DFT (r2SCAN) run on Sn4Mo3Sc2 in No. 71 finished: formation energy = -0.1 eV per atom
DFT (r2SCAN) run on Sn5Al4Li9 in No. 164 finished: α_sol (flat surface) = 42 %, −Re(ε)/Im(ε) at a wavelength of 800 nm = 0.00, R(800 nm) = 52 %, visible light transmission (VLT) at 10 nm film thickness = 16 %, difference in reflectivity between polarization directions at a wavelength of 800 nm = 17 points, ratio of the second-largest to the largest principal plasma energy = 1
phonons alone in PBEsol, at 300 K run on C49-TiSi2 finished: electron MFP at room temperature = 14.6 nm
hybrid DFT (HSE06) run on CsMgHF2 in P4/mmm finished: calculated minimum direct band gap = 6.19 eV